Relaxed structures from a DFT study of interstitial Cu at the Sb core of the 30° Shockley partial in GaSb (F-43m)

They can include metastable forms and reference structures, such as a clean host or a free molecule. Learned potentials proposed many of the starting structures, and made any amorphous part.

The defect in the dipole's cell (CuGa288Sb288, charge -1), relaxed in r2SCAN:
577
Lattice="23.1983 -21.2788 1.0439 21.9976 21.2788 -0.9209 0 0 17.3492" pbc="T T T"
Sb 13.517 10.175 -0.389
Ga 31.083 11.1 -0.308
Sb 18.6 6.632 -0.198
Sb 26.135 6.633 -0.164
Ga 21.113 7.511 -0.162
Ga 28.629 7.521 -0.221
Sb 21.09 10.168 -0.176
Sb 28.6 10.176 -0.223
Ga 16.043 11.051 -0.249
Ga 23.598 11.053 -0.169
Sb 16.07 13.716 -0.219
Ga 26.113 14.602 -0.159
Ga 18.671 3.976 -0.123
Ga 26.203 3.979 -0.107
Sb 23.608 13.71 -0.13
Ga 18.594 14.594 -0.143
Sb 18.659 17.251 -0.054
Sb 26.154 17.258 -0.08
Ga 23.837 0.435 0.046
Ga 21.182 18.15 -0.024
Ga 16.311 0.427 0.074
Sb 13.824 -0.478 0.166
Ga 14.009 -3.124 0.306
Ga 29.065 -3.095 0.262
Sb 31.693 -7.504 0.431
Sb 34.227 -3.878 0.432
Ga 11.556 -6.629 0.517
Ga 34.211 -6.564 0.533
Sb 11.527 -3.973 0.558
Sb 9.075 -7.542 0.651
Ga 6.665 -3.142 0.779
Ga 36.773 -3.037 0.93
Sb 6.871 -0.473 0.923
Ga 4.389 0.447 1.019
Sb 44.575 -0.461 1.187
Ga 42.107 0.448 1.251
Sb 4.585 3.109 1.304
Sb 36.931 -0.391 1.408
Ga 7.121 3.996 1.456
Sb 7.185 6.657 1.476
Ga 37.316 4.056 1.623
Sb 37.355 6.694 1.658
Ga 9.723 7.496 1.691
Sb 12.334 3.009 1.842
Sb 34.83 3.223 1.825
Ga 32.361 7.576 1.798
Sb 32.342 10.215 1.827
Ga 12.258 11.097 1.752
Sb 14.802 6.617 1.868
Sb 29.888 6.642 1.937
Sb 17.31 10.171 1.934
Ga 14.844 3.951 1.965
Ga 29.947 3.986 2.004
Sb 22.376 6.626 2.014
Ga 17.321 7.509 1.956
Ga 24.877 7.51 2.006
Sb 24.847 10.163 1.996
Ga 19.827 11.052 1.99
Ga 27.346 11.05 1.956
Sb 19.845 13.712 2.029
Sb 27.342 13.701 1.997
Ga 22.358 14.6 2.047
Sb 32.519 -0.436 2.129
Sb 19.944 3.089 2.067
Sb 27.464 3.091 2.064
Ga 22.444 3.972 2.076
Sb 22.413 17.257 2.135
Ga 24.925 18.159 2.113
Sb 17.603 -0.455 2.249
Sb 25.133 -0.453 2.208
Ga 20.087 0.437 2.214
Ga 27.623 0.437 2.165
Ga 12.468 0.363 2.304
Sb 20.262 -18.167 2.383
Ga 22.767 -17.268 2.35
Sb 22.833 -14.612 2.43
Ga 25.343 -13.723 2.443
Ga 22.83 -6.641 2.438
Sb 22.771 -3.987 2.367
Ga 17.741 -3.107 2.387
Ga 25.272 -3.106 2.371
Ga 17.849 -13.706 2.494
Sb 17.854 -11.057 2.519
Sb 25.369 -11.066 2.472
Ga 20.352 -10.175 2.472
Ga 27.885 -10.189 2.518
Sb 20.33 -7.523 2.454
Sb 27.878 -7.529 2.49
Ga 15.31 -6.651 2.527
Sb 15.259 -4.002 2.478
Sb 30.353 -3.98 2.474
Ga 32.862 -3.053 2.527
Ga 12.843 -10.187 2.636
Ga 30.393 -6.64 2.572
Sb 32.945 -11.1 2.68
Sb 12.819 -7.542 2.654
Sb 35.477 -7.501 2.738
Ga 34.807 0.71 2.659
Ga 10.313 -3.099 2.787
Ga 7.837 -6.687 2.851
Sb 7.855 -4.05 2.93
Ga 38.01 -6.654 2.982
Sb 38.064 -3.992 3.071
Ga 8.09 0.427 3.129
Ga 40.614 -3.129 3.168
Sb 3.098 -0.449 3.177
Ga 0.612 0.449 3.256
Sb 40.88 -0.474 3.403
Ga 38.416 0.392 3.507
Sb 10.409 -0.609 3.599
Sb 8.402 3.06 3.584
Sb 38.538 3.083 3.733
Ga 36.108 7.576 3.838
Ga 10.974 3.88 3.922
Sb 10.99 6.571 3.893
Sb 13.516 10.178 3.95
Ga 33.625 4.178 3.985
Sb 33.589 6.785 3.979
Ga 13.509 7.497 4.006
Ga 31.093 11.056 4.028
Sb 18.6 6.629 4.14
Ga 28.634 7.519 4.113
Sb 28.599 10.167 4.113
Ga 16.039 11.06 4.09
Sb 16.061 13.727 4.123
Sb 16.159 3.067 4.164
Sb 31.209 3.095 4.156
Ga 18.66 3.973 4.213
Ga 26.203 3.97 4.228
Sb 26.14 6.625 4.171
Ga 21.11 7.51 4.175
Sb 21.088 10.166 4.16
Ga 23.595 11.052 4.168
Sb 23.603 13.708 4.206
Ga 18.587 14.598 4.201
Ga 26.105 14.599 4.179
Ga 31.277 0.413 4.307
Sb 23.713 3.086 4.254
Sb 18.643 17.256 4.297
Sb 26.148 17.255 4.261
Ga 21.165 18.154 4.317
Sb 21.383 -0.45 4.381
Sb 28.81 -0.454 4.387
Ga 16.366 0.417 4.427
Ga 23.87 0.434 4.364
Sb 24.002 -18.164 4.509
Ga 26.525 -17.269 4.525
Ga 21.505 -3.102 4.523
Sb 13.893 -0.475 4.481
Ga 19.021 -17.272 4.571
Sb 19.083 -14.615 4.643
Sb 26.597 -14.609 4.61
Ga 21.583 -13.725 4.607
Sb 21.601 -11.068 4.637
Ga 24.106 -10.183 4.637
Sb 24.09 -7.528 4.615
Ga 26.6 -6.651 4.643
Ga 19.072 -6.642 4.621
Sb 19.015 -3.991 4.553
Sb 26.545 -3.996 4.563
Ga 29.05 -3.099 4.605
Ga 29.12 -13.726 4.683
Sb 29.156 -11.061 4.703
Ga 16.603 -10.177 4.697
Sb 16.579 -7.531 4.682
Ga 14.005 -3.127 4.657
Sb 14.111 -11.067 4.779
Ga 31.683 -10.182 4.822
Sb 31.697 -7.503 4.767
Sb 34.244 -3.88 4.766
Ga 11.593 -6.73 4.877
Ga 34.218 -6.566 4.867
Sb 11.559 -4.103 4.884
Sb 9.088 -7.582 4.989
Ga 6.646 -3.113 5.121
Ga 36.813 -3.08 5.245
Ga 34.892 0.704 5.171
Sb 6.761 -0.442 5.263
Ga 4.306 0.459 5.387
Sb 44.53 -0.455 5.536
Ga 42.046 0.445 5.624
Sb 4.572 3.115 5.647
Sb 37.172 -0.461 5.691
Ga 7.119 3.991 5.724
Sb 7.18 6.652 5.816
Ga 37.342 4.063 5.912
Sb 37.363 6.698 5.981
Ga 9.718 7.498 6.019
Sb 34.872 3.202 6.073
Ga 12.254 11.098 6.089
Sb 12.316 2.999 6.162
Sb 14.798 6.605 6.2
Ga 32.354 7.577 6.186
Sb 32.343 10.21 6.191
Ga 14.836 3.933 6.287
Ga 29.938 3.986 6.304
Sb 22.379 6.626 6.349
Sb 29.881 6.64 6.277
Ga 17.316 7.501 6.291
Ga 24.879 7.506 6.338
Sb 17.307 10.164 6.267
Sb 24.844 10.159 6.332
Ga 19.824 11.044 6.326
Ga 27.343 11.038 6.293
Sb 27.332 13.687 6.332
Sb 32.743 -0.376 6.411
Sb 19.952 3.089 6.398
Sb 27.457 3.089 6.405
Ga 22.448 3.972 6.412
Sb 19.842 13.702 6.363
Ga 22.352 14.592 6.383
Ga 24.907 18.152 6.447
Ga 20.148 0.44 6.545
Ga 27.576 0.435 6.544
Sb 22.402 17.249 6.468
Sb 17.681 -0.462 6.573
Sb 25.101 -0.458 6.565
Sb 20.246 -18.166 6.725
Ga 22.755 -17.267 6.691
Sb 22.769 -3.989 6.706
Ga 17.764 -3.115 6.721
Ga 25.268 -3.109 6.71
Ga 12.588 0.37 6.66
Sb 22.827 -14.61 6.769
Ga 17.855 -13.704 6.824
Ga 25.339 -13.72 6.779
Sb 25.369 -11.061 6.809
Ga 20.352 -10.176 6.809
Sb 20.329 -7.525 6.792
Sb 27.886 -7.517 6.829
Ga 22.828 -6.642 6.777
Sb 15.286 -4.019 6.801
Sb 30.375 -3.956 6.806
Ga 32.889 -3.013 6.85
Sb 17.855 -11.057 6.855
Ga 27.886 -10.178 6.86
Ga 15.331 -6.669 6.865
Ga 30.405 -6.622 6.905
Sb 32.941 -11.099 7.019
Ga 12.865 -10.254 6.979
Sb 12.867 -7.629 6.99
Sb 35.471 -7.5 7.08
Ga 10.336 -3.286 7.11
Ga 7.827 -6.712 7.172
Ga 38.001 -6.65 7.332
Sb 7.828 -4.074 7.257
Sb 38.043 -3.986 7.438
Ga 40.586 -3.114 7.517
Sb 3.038 -0.456 7.519
Ga 7.938 0.449 7.485
Ga 0.583 0.457 7.587
Sb 10.31 -0.687 7.683
Sb 40.762 -0.449 7.785
Ga 38.277 0.488 7.938
Sb 8.391 3.068 7.892
Sb 38.504 3.148 8.085
Ga 10.978 3.876 8.25
Sb 10.985 6.568 8.222
Ga 36.119 7.54 8.184
Ga 33.639 4.008 8.298
Sb 33.626 6.662 8.306
Ga 13.507 7.494 8.335
Sb 13.515 10.174 8.283
Ga 16.04 11.051 8.424
Ga 31.079 11.075 8.365
Sb 16.171 3.077 8.49
Sb 31.173 3.12 8.484
Ga 18.672 3.978 8.544
Sb 18.606 6.633 8.474
Sb 26.133 6.627 8.51
Ga 21.116 7.512 8.51
Ga 28.627 7.509 8.454
Sb 21.088 10.167 8.498
Sb 28.596 10.16 8.45
Ga 23.595 11.049 8.505
Sb 16.066 13.715 8.455
Sb 23.597 13.705 8.544
Ga 18.589 14.593 8.532
Ga 26.099 14.592 8.514
Ga 31.4 0.477 8.555
Sb 23.713 3.085 8.594
Ga 26.203 3.975 8.568
Sb 26.129 17.247 8.594
Sb 18.648 17.25 8.621
Sb 21.379 -0.453 8.74
Sb 28.907 -0.446 8.689
Ga 16.454 0.435 8.725
Ga 23.855 0.433 8.722
Ga 21.168 18.15 8.652
Sb 23.997 -18.16 8.846
Sb 14.007 -0.486 8.784
Ga 19.013 -17.266 8.915
Ga 26.518 -17.258 8.859
Sb 26.593 -14.602 8.948
Ga 21.577 -13.721 8.946
Sb 19.019 -3.998 8.897
Sb 26.552 -3.985 8.9
Ga 21.507 -3.106 8.865
Ga 29.063 -3.095 8.937
Sb 19.075 -14.609 8.984
Ga 29.12 -13.731 9.02
Sb 21.6 -11.064 8.976
Sb 29.155 -11.064 9.042
Ga 16.601 -10.191 9.039
Ga 24.106 -10.179 8.974
Sb 16.582 -7.542 9.029
Sb 24.094 -7.522 8.954
Ga 19.074 -6.65 8.964
Ga 26.604 -6.642 8.98
Ga 14.039 -3.147 8.973
Sb 14.114 -11.101 9.137
Sb 31.691 -7.5 9.106
Sb 34.227 -3.875 9.107
Ga 31.679 -10.178 9.158
Ga 11.617 -6.824 9.178
Ga 34.21 -6.562 9.208
Sb 11.627 -4.214 9.185
Sb 9.082 -7.573 9.32
Ga 6.623 -3.127 9.45
Ga 36.774 -3.034 9.604
Sb 6.657 -0.452 9.615
Ga 4.218 0.473 9.721
Sb 44.543 -0.461 9.863
Ga 42.083 0.449 9.926
Sb 4.561 3.118 9.981
Sb 36.938 -0.389 10.083
Ga 7.125 3.97 10.054
Sb 7.179 6.638 10.153
Ga 37.317 4.056 10.306
Sb 37.355 6.694 10.348
Ga 9.714 7.498 10.348
Ga 12.255 11.095 10.423
Sb 12.361 3.033 10.484
Sb 34.831 3.223 10.503
Sb 14.813 6.629 10.53
Ga 32.361 7.567 10.474
Sb 32.345 10.203 10.502
Ga 14.865 3.967 10.615
Sb 29.887 6.636 10.613
Ga 17.33 7.515 10.626
Sb 17.312 10.175 10.607
Ga 27.346 11.044 10.627
Sb 10.355 -0.694 10.668
Sb 19.948 3.091 10.737
Sb 27.463 3.089 10.741
Ga 22.446 3.974 10.749
Ga 29.947 3.982 10.68
Sb 22.378 6.628 10.688
Ga 24.879 7.509 10.68
Sb 24.847 10.162 10.67
Ga 19.828 11.053 10.664
Sb 19.84 13.711 10.703
Sb 27.34 13.694 10.663
Ga 22.351 14.596 10.723
Sb 32.52 -0.434 10.805
Ga 27.622 0.436 10.846
Sb 22.398 17.252 10.81
Ga 24.904 18.151 10.786
Sb 17.665 -0.459 10.923
Sb 25.131 -0.453 10.894
Ga 12.727 0.417 10.903
Ga 20.133 0.441 10.896
Ga 22.753 -17.263 11.025
Sb 22.772 -3.987 11.048
Sb 20.25 -18.166 11.059
Sb 22.825 -14.608 11.105
Ga 25.335 -13.718 11.116
Sb 25.365 -11.062 11.147
Sb 20.33 -7.524 11.137
Ga 22.83 -6.641 11.117
Sb 15.286 -4.012 11.145
Ga 17.765 -3.112 11.06
Ga 25.273 -3.105 11.05
Ga 17.849 -13.707 11.173
Sb 17.853 -11.058 11.202
Ga 20.351 -10.176 11.151
Ga 27.88 -10.183 11.195
Sb 27.875 -7.524 11.167
Ga 15.327 -6.664 11.203
Ga 30.391 -6.638 11.248
Sb 30.352 -3.978 11.15
Ga 32.861 -3.052 11.203
Ga 12.863 -10.246 11.326
Sb 12.86 -7.616 11.345
Ga 10.36 -3.276 11.31
Ga 34.81 0.709 11.335
Sb 32.94 -11.099 11.352
Sb 35.476 -7.503 11.412
Ga 7.834 -6.698 11.509
Sb 7.848 -4.056 11.575
Ga 38.009 -6.655 11.657
Sb 38.062 -3.993 11.747
Ga 8.106 0.406 11.71
Ga 40.611 -3.129 11.847
Sb 3.006 -0.457 11.873
Ga 0.544 0.456 11.948
Sb 40.88 -0.475 12.088
Ga 38.417 0.39 12.19
Sb 8.443 3.038 12.201
Sb 38.537 3.08 12.414
Sb 10.993 6.58 12.548
Ga 36.109 7.579 12.534
Ga 10.995 3.893 12.565
Sb 13.518 10.179 12.622
Ga 33.626 4.178 12.663
Sb 33.589 6.786 12.658
Ga 13.515 7.5 12.669
Ga 31.095 11.06 12.696
Sb 16.162 3.083 12.826
Sb 31.209 3.097 12.833
Sb 18.605 6.635 12.812
Sb 26.141 6.627 12.846
Ga 21.115 7.513 12.849
Ga 28.634 7.521 12.788
Sb 21.091 10.169 12.834
Sb 28.6 10.17 12.786
Ga 16.041 11.061 12.763
Ga 23.598 11.054 12.842
Sb 16.061 13.728 12.798
Ga 26.109 14.6 12.847
Sb 23.711 3.088 12.93
Ga 18.668 3.98 12.884
Ga 26.202 3.972 12.904
Sb 23.606 13.71 12.878
Ga 18.587 14.597 12.878
Sb 26.155 17.257 12.922
Ga 31.279 0.414 12.985
Sb 18.643 17.255 12.974
Ga 21.165 18.153 12.998
Sb 13.918 -0.461 13.124
Sb 28.811 -0.453 13.066
Sb 21.377 -0.448 13.083
Ga 16.386 0.436 13.056
Ga 23.866 0.436 13.054
Sb 23.987 -18.161 13.183
Ga 26.509 -17.259 13.194
Sb 19.014 -3.987 13.241
Sb 26.545 -3.994 13.242
Ga 21.505 -3.101 13.205
Ga 19.018 -17.272 13.251
Sb 19.082 -14.615 13.323
Sb 26.589 -14.603 13.284
Ga 21.582 -13.725 13.286
Sb 21.6 -11.068 13.316
Ga 24.105 -10.182 13.314
Sb 24.091 -7.527 13.294
Ga 19.071 -6.64 13.305
Ga 26.599 -6.649 13.321
Ga 14.013 -3.124 13.3
Ga 29.05 -3.098 13.282
Ga 29.116 -13.73 13.35
Sb 29.155 -11.064 13.375
Ga 16.601 -10.174 13.38
Sb 16.577 -7.526 13.372
Sb 31.696 -7.504 13.441
Sb 34.244 -3.882 13.442
Sb 14.11 -11.063 13.493
Ga 31.681 -10.182 13.495
Ga 11.588 -6.714 13.498
Ga 34.217 -6.568 13.542
Sb 11.561 -4.077 13.514
Sb 9.088 -7.575 13.651
Ga 6.657 -3.119 13.784
Ga 34.894 0.703 13.848
Ga 36.813 -3.083 13.922
Sb 6.783 -0.441 13.891
Ga 4.31 0.457 14.01
Sb 44.521 -0.457 14.242
Ga 42.04 0.444 14.318
Sb 4.568 3.109 14.303
Ga 7.122 3.96 14.329
Sb 37.172 -0.464 14.371
Sb 7.181 6.63 14.473
Ga 37.342 4.061 14.595
Sb 37.364 6.697 14.669
Ga 9.713 7.492 14.675
Sb 10.238 -0.698 14.754
Sb 12.357 3.047 14.81
Sb 34.872 3.201 14.751
Ga 12.255 11.093 14.763
Sb 14.804 6.625 14.872
Ga 32.355 7.59 14.861
Sb 17.312 10.171 14.942
Sb 32.34 10.227 14.867
Ga 14.903 3.962 14.985
Ga 29.939 3.992 14.979
Sb 22.377 6.627 15.025
Sb 29.883 6.648 14.953
Ga 17.326 7.51 14.964
Ga 24.879 7.509 15.014
Sb 24.847 10.163 15.006
Ga 19.83 11.049 15.001
Ga 27.346 11.048 14.966
Sb 19.85 13.706 15.038
Sb 27.339 13.698 15.001
Sb 32.745 -0.377 15.087
Sb 19.943 3.091 15.075
Sb 27.457 3.093 15.08
Ga 22.445 3.972 15.088
Ga 22.362 14.597 15.058
Sb 22.42 17.253 15.141
Ga 24.931 18.155 15.118
Sb 25.101 -0.456 15.248
Ga 20.092 0.44 15.232
Ga 27.577 0.439 15.222
Sb 17.602 -0.449 15.268
Ga 12.617 0.346 15.281
Sb 20.247 -18.168 15.404
Ga 22.756 -17.268 15.37
Sb 22.827 -14.611 15.447
Sb 22.767 -3.988 15.387
Ga 17.743 -3.102 15.399
Ga 25.267 -3.107 15.389
Ga 17.855 -13.702 15.504
Ga 25.338 -13.72 15.457
Sb 17.855 -11.054 15.536
Sb 25.37 -11.062 15.485
Ga 20.352 -10.174 15.488
Ga 27.887 -10.18 15.533
Sb 20.328 -7.523 15.473
Sb 27.888 -7.518 15.503
Ga 15.31 -6.646 15.541
Ga 22.828 -6.641 15.455
Sb 15.26 -3.994 15.479
Sb 30.376 -3.958 15.481
Ga 32.89 -3.014 15.525
Ga 30.406 -6.624 15.581
Sb 32.941 -11.104 15.691
Ga 12.842 -10.178 15.668
Sb 12.817 -7.53 15.685
Ga 10.328 -3.153 15.719
Sb 35.471 -7.504 15.755
Ga 7.834 -6.699 15.839
Sb 7.854 -4.06 15.916
Ga 38.002 -6.652 16.008
Cu 10.367 1.554 15.999
Sb 38.044 -3.988 16.114
Ga 8.101 0.402 16.091
Ga 40.588 -3.117 16.195
Sb 3.11 -0.455 16.194
Ga 0.636 0.451 16.268
Sb 40.761 -0.453 16.473
Ga 38.276 0.483 16.619
Sb 8.343 3.119 16.572
Sb 38.509 3.142 16.761
Sb 10.983 6.587 16.891
Ga 36.11 7.564 16.856
Ga 11.019 3.912 16.963
Ga 33.639 4.014 16.972
Sb 33.625 6.67 16.981
Ga 13.515 7.494 17.018
Ga 31.403 0.48 17.228
Sb 16.164 3.077 17.193
Sb 31.174 3.123 17.158
Sb 23.711 3.088 17.269
Sb 21.353 -0.451 17.413
Sb 28.912 -0.445 17.362
Sb 24.014 -18.163 17.518
Ga 26.536 -17.264 17.533
Ga 21.494 -3.103 17.54
Ga 19.017 -17.268 17.592
Sb 26.599 -14.607 17.621
Ga 21.581 -13.723 17.623
Sb 24.097 -7.524 17.628
Ga 19.062 -6.642 17.638
Sb 19.002 -3.989 17.573
Sb 26.555 -3.986 17.574
Sb 19.079 -14.61 17.66
Ga 29.125 -13.74 17.682
Sb 21.603 -11.066 17.651
Sb 29.159 -11.071 17.71
Ga 16.594 -10.178 17.712
Ga 24.109 -10.18 17.65
Sb 16.567 -7.528 17.701
Ga 26.607 -6.643 17.655
Sb 14.1 -11.068 17.808
Ga 31.682 -10.183 17.832
